DFT results

* C20H16Cd2N10O16 (P-1, No. 2): r2SCAN+rVV10 volume 9.7 Å³/atom
* TiTaN (P4/mmm): r²SCAN volume 12.6 Å³/atom
* PdPtAg4 (Pmmm, No. 47): r²SCAN volume 16.4 Å³/atom
* LuRh3B2 (P6/mmm, No. 191): r²SCAN volume 12.9 Å³/atom
* La4PtAg2In (R-3m): r²SCAN volume 27.5 Å³/atom
* La2Rh2CuGe3 (Amm2, No. 38): r²SCAN volume 19.8 Å³/atom
* Th2Cu4GaSi3 (P-4m2): r²SCAN volume 16.8 Å³/atom
* Ca3Fe2Ga2O10 (Pc, No. 7): r2SCAN+U volume 12.4 Å³/atom
* NiRh5Zn4 (P4/mmm, No. 123): r²SCAN volume 13.2 Å³/atom
* SmRh2Ge2 (I4/mmm, No. 139): r²SCAN volume 17.8 Å³/atom
* Sc13Al2 (P-1): r²SCAN volume 23.7 Å³/atom
* Co3Ir (P6_3/mmc, No. 194): r²SCAN volume 11.8 Å³/atom
* Pd2Ag5Au2 (P-1): r²SCAN volume 16.7 Å³/atom
* Ba3CuPu2O9 (C2/m, No. 12): r²SCAN volume 15.3 Å³/atom
* VCoRuZn (F-43m): r²SCAN volume 12.4 Å³/atom
* ScNiCuSi2 (I-4m2, No. 119): r²SCAN volume 14.1 Å³/atom